{"compound": "B6PAs3Sb2", "space_group": "#156", "system": "neutral missing phosphorus atom (v_P), 48-atom cell", "method": "HSE06 hybrid DFT", "net spin moment of the cell [μB]": 1}
{"compound": "TeO3 (tellurium trioxide)", "space_group": "#167", "system": "substitutional boron impurity at the tellurium site (B_Te), 1 in 8", "method": "PBEsol+SOC", "net spin moment of the cell [μB]": 1, "largest spin moment on one atom [μB]": 0.378, "largest orbital moment on one atom, in size [μB]": 0.000}
{"compound": "Co3Cr", "space_group": "#221", "system": "substitutional niobium impurity at the chromium site (Nb_Cr), 1 in 8", "method": "MS1", "remark": "doubtful", "net spin moment of the cell [μB]": 31.45}
{"compound": "CdMg2Se3", "space_group": "#9", "system": "substitutional phosphorus impurity at the selenium site (P_Se) (site 2 of 3), 1 in 18", "method": "HLE17", "net spin moment of the cell [μB]": 0.994, "largest spin moment on one atom [μB]": 0.367}
{"compound": "ferroelectric LN", "space_group": "#161", "system": "substitutional platinum impurity at the lithium site (Pt_Li), 1 in 14", "method": "DFT (PBEsol)", "net spin moment of the cell [μB]": 1, "largest spin moment on one atom [μB]": 0.643}
{"compound": "Li2MgTiO4", "space_group": "I-4m2", "system": "neutral O vacancy (6-fold site), 40-atom cell", "method": "DFT-LDA", "remark": "doubtful: the moment doesn't fit the electron count, so bands are partly filled on this k-mesh", "net spin moment of the cell [μB]": 1.109, "largest spin moment on one atom [μB]": 0.215}
{"compound": "Sr4N2BrI", "space_group": "#166", "system": "neutral strontium self-interstitial (Sr_i), 32-atom cell", "method": "AM05", "net spin moment of the cell [μB]": 1.986, "largest spin moment on one atom [μB]": 0.231}
{"compound": "Nb2SrBa3O9", "space_group": "#164", "system": "substitutional zirconium impurity at the niobium site (Zr_Nb), 1 in 4", "method": "r2SCAN meta-GGA", "net spin moment of the cell [μB]": 1, "largest spin moment on one atom [μB]": 0.294}
{"compound": "BaWO4 (barium tungstate)", "space_group": "#15", "system": "substitutional arsenic impurity at the tungsten site (As_W), 1 in 4", "method": "MS0", "net spin moment of the cell [μB]": 1, "largest spin moment on one atom [μB]": 0.208}
{"compound": "HfSnS2Se2", "space_group": "P3m1", "system": "Ta substituting for Sn (next to 6 Se), 1 in 8", "method": "rev-vdW-DF2", "remark": "doubtful: the moment doesn't fit the electron count, so bands are partly filled on this k-mesh", "net spin moment of the cell [μB]": 0.559, "largest spin moment on one atom [μB]": 0.187}
{"compound": "Cd4S3Te", "space_group": "R3m", "system": "As substituting for S (site 2 of 3), 1 in 12", "method": "r2SCAN meta-GGA", "remark": "doubtful: the moment doesn't fit the electron count, so bands are partly filled on this k-mesh", "net spin moment of the cell [μB]": 0.556, "largest spin moment on one atom [μB]": 0.071}
{"compound": "Sr3Ca3As4P2", "space_group": "P-62m", "system": "neutral Sr vacancy, 36-atom cell", "method": "HSE06 hybrid DFT", "remark": "doubtful", "net spin moment of the cell [μB]": 0.496, "largest spin moment on one atom [μB]": 0.144}
{"compound": "ZnCd6MgSe8", "space_group": "#119", "system": "substitutional arsenic impurity at the selenium site (As_Se) (next to 3 Cd and 1 Mg), 1 in 16", "method": "r2SCAN+rVV10", "remark": "doubtful", "net spin moment of the cell [μB]": 1, "largest spin moment on one atom [μB]": 0.344}
{"compound": "ScKS2", "space_group": "#166", "system": "substitutional arsenic impurity at the sulfur site (As_S), 1 in 14", "method": "GAM", "net spin moment of the cell [μB]": 1, "largest spin moment on one atom [μB]": 0.296}
{"compound": "Cd3Mg3Se4Te2", "space_group": "#156", "system": "substitutional bismuth impurity at the tellurium site (Bi_Te) (next to 4 Cd), 1 in 8", "method": "r2SCAN meta-GGA", "remark": "doubtful: the moment doesn't fit the electron count, so bands are partly filled on this k-mesh", "net spin moment of the cell [μB]": 0.778, "largest spin moment on one atom [μB]": 0.240}
{"compound": "V2HfSrO8", "space_group": "#12", "system": "substitutional nitrogen impurity at the oxygen site (N_O) (site 2 of 3), 1 in 32", "method": "r2SCAN meta-GGA", "net spin moment of the cell [μB]": 1, "largest spin moment on one atom [μB]": 0.602}
{"compound": "Al6P2As3Sb", "space_group": "#156", "system": "substitutional tin impurity at the arsenic site (Sn_As) (site 3 of 3), 1 in 9", "method": "HSE06 hybrid DFT", "remark": "doubtful", "net spin moment of the cell [μB]": 0.000, "largest spin moment on one atom [μB]": 0.075}
{"compound": "AlMnF5", "space_group": "#63", "system": "substitutional silicon impurity at the aluminum site (Si_Al), 1 in 6", "method": "r2SCAN meta-GGA", "remark": "doubtful: the moment doesn't fit the electron count, so bands are partly filled on this k-mesh", "net spin moment of the cell [μB]": 29.11, "largest spin moment on one atom [μB]": 4.253}
{"compound": "SnGeSi4N8", "space_group": "#6", "system": "substitutional gallium impurity at the silicon site (Ga_Si) (site 3 of 4), 1 in 8", "method": "WC", "remark": "doubtful: the moment doesn't fit the electron count, so bands are partly filled on this k-mesh", "net spin moment of the cell [μB]": 0.670, "largest spin moment on one atom [μB]": 0.099}
{"compound": "InNiZrLi", "space_group": "#216", "system": "neutral indium antisite on the nickel site (In_Ni), 32-atom cell", "method": "r2SCAN+rVV10", "remark": "doubtful: the moment doesn't fit the electron count, so bands are partly filled on this k-mesh", "net spin moment of the cell [μB]": 1.687, "largest spin moment on one atom [μB]": 0.162}
{"compound": "BiCaO3", "space_group": "#146", "system": "substitutional tellurium impurity at the bismuth site (Te_Bi) (site 1 of 2), 1 in 6", "method": "MS1", "remark": "doubtful", "net spin moment of the cell [μB]": 0.125, "largest spin moment on one atom [μB]": 0.021}
{"compound": "ilmenite NiTiO3", "space_group": "R-3", "system": "Rh substituting for Ni, 1 in 8", "method": "mTASK", "remark": "not the ground state", "net spin moment of the cell [μB]": 15, "largest spin moment on one atom [μB]": 1.726}
{"compound": "Al2Ga5P7", "space_group": "#160", "system": "neutral missing phosphorus atom (v_P) (site 3 of 7), 42-atom cell", "method": "DFT (PBEsol)", "remark": "doubtful: the moment doesn't fit the electron count, so bands are partly filled on this k-mesh", "net spin moment of the cell [μB]": 0.849, "largest spin moment on one atom [μB]": 0.080}
{"compound": "double perovskite NiMnBi2O6", "space_group": "#14", "system": "neutral missing nickel atom (v_Ni), 40-atom cell", "method": "DFT (PBEsol)", "net spin moment of the cell [μB]": 16, "largest spin moment on one atom [μB]": 2.424}